Computed values

perovskite SrHfO3 with 1 Hf vacancy and 2 O vacancies in 8 formula units, lowest arrangement found, stress-free, space group P1, pseudocubic axes a ≤ b ≤ c, single domain at 0 K and fixed strain by LDA (remark: not checked against measurements) -> permittivity between fields of ±1 MV/cm (along b) 24.9, polarization induced by 1 MV/cm (along b, in the stiffer sense) 2.11 μC/cm², energy density stored at 1 MV/cm (along b, in the stiffer sense) 1.06 J/cm³, polarization induced by 1 MV/cm (along b, in the softer sense) 2.13 μC/cm², energy density stored at 1 MV/cm (along b, in the softer sense) 1.06 J/cm³
the gas-phase dissociative ionization e⁻ + V(OiPr)3 → V(OiPr)2⁺ + OiPr + 2 e⁻ by PBE0-D3(BJ)//ωB97X-D3(BJ) (remark: not checked against measurements) -> thermochemical threshold energy at 0 K 10.25 eV
CH3CHCHC adsorbed on Al-terminated θ-CuAl2(001) by rev-vdW-DF2 (remark: this method missed its lab check) -> formation energy (against CH4(g) and H2(g)) 3.62 eV
5-layer stack of H-MoTe2 in AbA BcB AbA BcB AbA stacking, sites labeled bottom to top, uppercase for anions and lowercase for cations by rev-vdW-DF2 with spin-orbit coupling (remark: not checked against measurements) -> mean electrostatic potential at layer 2's atoms minus layer 1's (from the bottom) -45.2 mV, mean electrostatic potential at layer 3's atoms minus layer 2's (from the bottom) 51.6 mV, mean electrostatic potential at layer 4's atoms minus layer 3's (from the bottom) -51.6 mV, mean electrostatic potential at layer 5's atoms minus layer 4's (from the bottom) 45.2 mV
amorphous TiO2 with 4.1 OH/nm², reaction O-H* + RuCpEt(CO)2 → O-RuEt(CO)2* + CpH (RuCpEt(CO)2 = dicarbonyl(cyclopentadienyl)(ethyl)ruthenium), lateral cell area 1.46 nm², under 10 Pa of gas by transition-state theory on rev-vdW-DF2//r2SCAN+rVV10 (remark: this method missed its lab check on sticking probabilities; a higher saddle may lie on the way; one patch of a glass that a learned potential made; with estimated vibrations) -> log10 of the rate constant of the reaction from the adsorbed state in s⁻¹ (250 °C) 1.7
OH-terminated α-cristobalite SiO2(101) bearing 4.9 single Si–OH groups per square nanometer, Cl atom (in Cl3H2HfO3Zr; bonded to Zr; accepting an H bond from O; one of 3 alike) of the adsorbed product of the step Hf-O-H* + ZrCl4 → Hf-O-ZrCl3* + HCl (earlier: HfCl4 binds at O-H and loses Cl as HCl, then H2O replaces the grafted group's Cl with OH, releasing HCl (three times)), at a coverage of 0.61/nm² by HSE06 ΔSCF on r2SCAN+rVV10 geometries (remark: its lab check passed, but had no case like this; the product may have lower forms) -> core-level Cl 2p3/2 binding energy (from the vacuum level of the adsorbate-free surface, calibrated to one measured line) 204.61 eV
amorphous In-Ga-Zn oxide (In:Ga:Zn = 2:3:1), O atom (bonded to 3 In and 1 Ga; 2.89 Å from the defect) at interstitial H (charge +1; as a hydroxyl; nearest metals Ga at 2.4 Å, Ga at 2.7 Å, In at 2.7 Å, Zn at 2.8 Å and Ga at 2.9 Å) by LAK on r2SCAN geometries (remark: such values missed their lab check; a learned potential made the glass) -> quadrupole coupling C_Q of ¹⁷O -3.21 MHz
amorphous Al2O3 with 7.2 OH/nm², reaction MoF6 → MoF5* + F* at a full inhibitor layer of bis(dimethylamino)dimethylsilane (bound by SiMe2(NMe2)2 + H* → SiC4H12N* + C2H7N; 1.8 per nm²), A = 1.11 nm² per cell by rev-vdW-DF2//r2SCAN+rVV10 (remark: not checked against measurements; in the adsorbed product the ligand only bridges to the surface; one patch of a glass that a learned potential made; other bonds change too; the slab has a lower form) -> reaction energy (from the separated reactants to the adsorbed products) -1.93 eV
bare W(110), SiH3(NSi2H6) adsorbed, 1.13 nm² cell, gas at 10 Pa by transition-state theory on r2SCAN+rVV10 -> log10 of the equilibrium fractional coverage by the intact molecule, ignoring reactions (250 °C) 0.0
O interstitial defect in amorphous InGaZnO4, cooling rate = 3 K/ps, charge -2, as an oxide ion, with O bonded to Ga at 1.82 Å, Zn at 2.03 Å, In at 2.17 Å by r2SCAN (remark: a learned potential made the glass) -> highest harmonic wavenumber of the defect's atoms, with the host held 634 cm-1, Bader charge of that O -1.30 e
initially bare wurtzite ZnO(10-10) with 1.5 × 10¹⁴ O cm⁻² replaced by S, surface area of 1.34 nm² per cell by r2SCAN+rVV10 -> shift of the vacuum level from the unmodified surface (against the potential deep in the slab) 0.24 eV
amorphous In-Zn oxide (In:Zn = 1:2), Zn atom (bonded to 4 O; 2.71 Å from the defect) at interstitial H (charge -1; as a hydroxyl; nearest metals Zn at 2.5 Å, Zn at 2.5 Å, Zn at 2.7 Å, In at 2.9 Å and Zn at 3.1 Å) by r2SCAN (remark: such values missed their lab check; a learned potential made the glass; it may ionize in a larger cell; metals trap two of the electrons, and in HSE06 such forms are almost never as stable as charge +1; includes a lasting rearrangement of the glass) -> quadrupole coupling C_Q of ⁶⁷Zn -22.2 MHz, field-gradient asymmetry η 0.61
gaseous Zr(NH2)(NMe2)2, name: amidobis(dimethylamido)zirconium by binary-encounter-Bethe (BEB) theory on Hartree-Fock orbitals with an ωB97M-V threshold (remark: not checked against measurements; Hartree-Fock's electronic state may differ from DFT's) -> total electron-impact ionization cross section at 8 eV 0.843 Å², total electron-impact ionization cross section at 10 eV 1.58 Å², total electron-impact ionization cross section at 12 eV 2.74 Å², total electron-impact ionization cross section at 15 eV 4.89 Å², total electron-impact ionization cross section at 20 eV 9.56 Å², total electron-impact ionization cross section at 30 eV 16.4 Å²
aqueous Sn(OH)3-OSn(OH)3 + F⁻ reaction (Sn–O cleavage, SnO2 cluster model), 6 additional explicit water molecules, 1 M etchant, pathway in which the metal first binds the incoming group by LC-ωPBE-D3(BJ)/SMD//B3LYP-D4 (remark: this method missed its lab check; no saddle was found, so a constrained structure stands in for it; includes the metal's uptake of water; the metal may hold too few waters; forms with a further bridge, which can be much lower, were left out) -> Gibbs energy of the third transition state relative to the separated reactants (Sn-O breaks, 25 °C) -55.3 kJ/mol
β-Ga2O3 (C2/m) with Br on 5.56% of the O sites (3.2×10²¹ cm⁻³), periodic array of neutral dopants, site beside 3 Ga (1 of them tetrahedral), at the undoped r2SCAN lattice, no spin-orbit coupling by LAK on r2SCAN geometries (remark: not checked against measurements; forms that distort the whole host were lower) -> shift of the valence band edge on doping (aligned at the host's cores) 0.231 eV, spectral weight kept by the valence band edge 65 %, share of the valence band edge on Br 21 %, shift of the conduction band edge on doping (aligned at the host's cores) -0.001 eV, spectral weight kept by the conduction band edge 91 %, share of the conduction band edge on Br 1.8 %
H-passivated Si(100)-2×1 with each dimer atom bonded to one H, reaction Si-H* + MoOF4 → Si-(MoOF4·H)*, A = 1.18 nm² per cell by rev-vdW-DF2//r2SCAN+rVV10 (remark: not checked against measurements) -> reaction energy (from the separated reactants to the adsorbed products) 0.08 eV
hydroxylated monoclinic ZrO2(-111), with 4.5 bridging OH per nm², reaction [C4H10O3P]H* + Hf(NMe2)4 → [C4H10O3P]Hf(NMe2)3* + HNMe2 (Hf(NMe2)4 = tetrakis(dimethylamido)hafnium) at a full inhibitor layer of butylphosphonic acid (bound by BuPO3H2 + OH* → PC4H10O3* + H2O; 4.5 per nm²), less one molecule per cell,, 1.33 nm² cell by r2SCAN+rVV10 (remark: not checked against measurements; a chelated product may be lower; the reference layer relaxed to a lower form) -> reaction energy (from the separated reactants to the adsorbed products) -2.03 eV, reaction energy (from the separated reactants to the separated products) -1.16 eV
bond scission of adsorbed CH3CH2C that gives CH3CHC* and H* on ruthenium (10-15) by harmonic transition-state theory on rev-vdW-DF2 (remark: this method missed its lab check on barriers) -> log10 of the forward rate constant in s⁻¹ (200 °C) 9.1, log10 of the forward rate constant in s⁻¹ (300 °C) 9.7, log10 of the forward rate constant in s⁻¹ (400 °C) 10.1, log10 of the backward rate constant in s⁻¹ (300 °C, per site at unit coverages) 4.9
an isolated pair of neutral P and Sr atoms, lowest electronic state found, relative to the separate atoms by scalar-relativistic CCSD(T) (remark: not checked against measurements) -> interaction energy (1.1 Å apart) 81.41 eV, interaction energy (1.2 Å apart) 53.90 eV, interaction energy (1.3 Å apart) 35.83 eV, interaction energy (1.4 Å apart) 24.07 eV, interaction energy (1.5 Å apart) 16.39 eV, interaction energy (1.6 Å apart) 11.31 eV
a 5-layer stack of BN in Ab Bc Ca Ab Ca stacking, sites lettered from the bottom, anions in capitals by rev-vdW-DF2 (remark: not checked against measurements) -> spacing between the facing atomic planes of layers 1 and 2 (from the bottom) 3.272 Å, spacing between the facing atomic planes of layers 2 and 3 (from the bottom) 3.261 Å, spacing between the facing atomic planes of layers 3 and 4 (from the bottom) 3.261 Å, spacing between the facing atomic planes of layers 4 and 5 (from the bottom) 3.272 Å
attack of aqueous H3PO4 on native silicon oxide (modeled by the Si(OSiH3)3-H cluster) with rupture of the Si–H bond, 3 additional explicit H₂O, etchant at 1 mol L⁻¹, associative reaction path by PBE0-D3(BJ)/SMD//B3LYP-D4 (remark: this method missed its lab check; in ωB97M-V/SMD it lies below a neighboring minimum, so is no barrier from that side) -> Gibbs energy of the first transition state relative to the separated reactants (Si-O forms and H transfer, 25 °C) 60.7 kJ/mol
aqueous speciation reaction [Bi(OH)3] + H2O = [Bi(OH)4]^- + H^+ by ωB97M-V/C-PCM//B3LYP-D4 with no outer waters and a literature proton hydration energy (remark: the same calculation in ωB97M-V/SMD missed its lab check) -> pKa at 25 °C 14.9
an isolated pair of neutral Be and Zn atoms, lowest electronic state found, spin-unrestricted by scalar-relativistic r2SCAN -> net number of unpaired spins (0.35 Å apart) 2, net number of unpaired spins (0.4 Å apart) 2, net number of unpaired spins (0.45 Å apart) 2, net number of unpaired spins (0.5 Å apart) 2, net number of unpaired spins (0.6 Å apart) 2, net number of unpaired spins (0.7 Å apart) 2
gas-phase electron-impact dissociative ionization ScCl2(SH) + e⁻ → SH⁺ + ScCl2 + 2e⁻ by PBE0-D3(BJ)//ωB97X-D3(BJ) (remark: not checked against measurements) -> thermochemical threshold energy at 0 K 14.35 eV